InBP2 (space group R3m), S substituting for P (4-fold site), 1 in 14; r²SCAN; substitution energy -0.25 eV